First-principles data

monoclinic InGaO$_3$ in No. 8, neutral indium-site vacancy (4-fold site), relative to the pure elements, supercell of 30 atoms
functional: SevenNet-0 (machine-learned potential)
formation energy: 7.48 eV

hexagonal Cu$_3$Ga in No. 194, neutral copper on the gallium site, supercell size: 24 atoms, chemical potential limit: Ga-rich
functional: PET-OMat-S (machine-learned potential)
formation energy: 0.55 eV